[LAK on r2SCAN geometries] SiGe (F-43m) with O on 6.25% of the Ge sites (1.5×10²¹ cm⁻³), ordered alloy, periodic array of neutral dopants, at the undoped r2SCAN lattice, site symmetry mm2, no spin-orbit coupling (remark: not checked against measurements; the host is distorted throughout the cell; the valence band edge is ill-defined): shift on doping of the lowest level into which the valence band edge splits = -0.367 eV, spectral weight of the lowest level into which the valence band edge splits = 39 %, shift on doping of the second-lowest level into which the valence band edge splits = 0.153 eV, spectral weight of the second-lowest level into which the valence band edge splits = 28 %, shift on doping of the third-lowest level into which the valence band edge splits = 1.114 eV, spectral weight of the third-lowest level into which the valence band edge splits = 16 %
[r²SCAN] F-43m SiGe containing 3.7×10²⁰ cm⁻³ of Tl_Si defects (1.56% of Si sites), ordered alloy supercell, periodic charge-neutral doping, pristine r2SCAN lattice constants, SOC not included (remark: not checked against measurements): shift on doping of the lowest level into which the valence band edge splits = -0.401 eV, spectral weight of the lowest level into which the valence band edge splits = 19 %, shift on doping of the second-lowest level into which the valence band edge splits = 0.147 eV, spectral weight of the second-lowest level into which the valence band edge splits = 80 %
[r²SCAN] heavily vanadium-doped 3C-SiC (F-43m, doping concentration 1.5×10²¹ cm⁻³, 3.12% C-site substitution), neutral dopants in a periodic supercell, lattice constants fixed at the undoped r2SCAN values, 3m site symmetry, without SOC (remark: not checked against measurements; its carriers are neither clearly free nor bound; the valence band edge is ill-defined): shift on doping of the lowest level into which the valence band edge splits (majority spin) = -0.313 eV, spectral weight of the lowest level into which the valence band edge splits (majority spin) = 65 %, shift on doping of the second-lowest level into which the valence band edge splits (majority spin) = 0.508 eV, spectral weight of the second-lowest level into which the valence band edge splits (majority spin) = 22 %
[LAK on r2SCAN geometries] F-43m InP containing 6.1×10²⁰ cm⁻³ of Mn_In defects (3.12% of In sites), neutral dopant array, unrelaxed cell (undoped r2SCAN+rVV10 lattice), site symmetry -43m, SOC off (remark: not checked against measurements): shift on doping of the lowest level into which the valence band edge splits (majority spin) = -0.410 eV, spectral weight of the lowest level into which the valence band edge splits (majority spin) = 21 %, shift on doping of the second-lowest level into which the valence band edge splits (majority spin) = 0.251 eV, spectral weight of the second-lowest level into which the valence band edge splits (majority spin) = 78 %
[TASK on r2SCAN geometries] cubic SrTiO3 (Pm-3m) with Cl on 2.08% of the O sites (1.0×10²¹ cm⁻³), periodic array of neutral dopants, at the undoped r2SCAN lattice, no spin-orbit coupling (remark: not checked against measurements; forms that distort the whole host were lower): shift on doping of the lowest level into which the valence band edge splits = -0.082 eV, spectral weight of the lowest level into which the valence band edge splits = 62 %, shift on doping of the second-lowest level into which the valence band edge splits = 0.008 eV, spectral weight of the second-lowest level into which the valence band edge splits = 33 %
[LAK on r2SCAN geometries] F-43m AlAs containing 6.8×10²⁰ cm⁻³ of Ge_As defects (3.12% of As sites), neutral dopants in a periodic supercell, undoped r2SCAN lattice parameters, without SOC (remark: not checked against measurements): shift on doping of the lowest level into which the valence band edge splits (minority spin) = -0.368 eV, spectral weight of the lowest level into which the valence band edge splits (minority spin) = 21 %, shift on doping of the second-lowest level into which the valence band edge splits (minority spin) = 0.206 eV, spectral weight of the second-lowest level into which the valence band edge splits (minority spin) = 78 %